[r2SCAN+rVV10] Hg2(CN)Cl (P4mm): magnetic moment per atom = 0.00 μ_B/atom
[r2SCAN+rVV10] Pb2As (P-3m1): magnetic moment per atom = 0.00 μ_B/atom
[r²SCAN] Ni2ZnGa (Fm-3m): magnetic moment per atom = 0.00 μ_B/atom
[r²SCAN] VS3 (C2/m): magnetic moment per atom = 0.13 μ_B/atom
[r²SCAN] AlP2 (Pa-3): magnetic moment per atom = 0.00 μ_B/atom
[r²SCAN] BaAl6Ge2 (P4/mmm): magnetic moment per atom = 0.00 μ_B/atom
[PBEsol] Mg2PdGa (Fm-3m): magnetic moment per atom = 0.00 μ_B/atom
[r²SCAN] Li2CeN2 (P-3m1): magnetic moment per atom = 0.00 μ_B/atom
[r²SCAN] SrTm2UO7 (Cmcm) (remark: 4f moments left out): magnetic moment per atom = 0.00 μ_B/atom
[r2SCAN+rVV10] hafnium carbodiimide (Hf(CN2)2) (Pn-3m): magnetic moment per atom = 0.00 μ_B/atom
[PBEsol] Nb8Pd (Fmmm): magnetic moment per atom = 0.00 μ_B/atom
[r²SCAN] Sc3NbH8 (Pm-3m): magnetic moment per atom = 0.00 μ_B/atom
[r2SCAN+rVV10] Sr4Nb3O9 (Immm) (remark: the magnetic order is undecided): magnetic moment per atom = 0.00 μ_B/atom
[r²SCAN] Sc2Ti3CN4 (R-3m): magnetic moment per atom = 0.00 μ_B/atom
[r²SCAN] Cu2CoAlO4 (P-3m1): magnetic moment per atom = 0.00 μ_B/atom
[r2SCAN+rVV10] B1 thallium chloride: magnetic moment per atom = 0.00 μ_B/atom
[rev-vdW-DF2] InGaSeS (P6_3mc): magnetic moment per atom = 0.00 μ_B/atom
[r2SCAN+rVV10] LuIrSn (P-62m): magnetic moment per atom = 0.00 μ_B/atom
[r2SCAN+rVV10] BaPbSnBi (Pmmm): magnetic moment per atom = 0.00 μ_B/atom
[r2SCAN+rVV10] sodium magnesium phosphate (NaMgPO4) (Pc): magnetic moment per atom = 0.00 μ_B/atom
[r2SCAN+rVV10] Mg7TaO5N3 (P4mm): magnetic moment per atom = 0.00 μ_B/atom
[r²SCAN] LiCuAl (P63/mmc): magnetic moment per atom = 0.00 μ_B/atom
[r²SCAN] Ru2TaSn (I4/mmm) (remark: the magnetic order is undecided): magnetic moment per atom = 0.00 μ_B/atom
[r2SCAN+rVV10] ScNbIr2Bi2 (I-42d): magnetic moment per atom = 0.00 μ_B/atom
[r²SCAN] BaWO2F4 (Cm): magnetic moment per atom = 0.00 μ_B/atom
[r²SCAN] Au4O(SO4) (P-4): magnetic moment per atom = 0.00 μ_B/atom
[r²SCAN] Sr2Mg3Al (R-3m): magnetic moment per atom = 0.00 μ_B/atom
[r²SCAN] ThSn2O6 (P-31m): magnetic moment per atom = 0.00 μ_B/atom
[PBEsol] SrY3Pd4 (Im-3m): magnetic moment per atom = 0.00 μ_B/atom
[r²SCAN] CsLaMo2O8 (P4/nnc): magnetic moment per atom = 0.00 μ_B/atom
[PBEsol] NaLi2Cl3 (Cmc2_1): magnetic moment per atom = 0.00 μ_B/atom
[r²SCAN] DyMgPb (I4/mmm) (remark: 4f moments left out): magnetic moment per atom = 0.00 μ_B/atom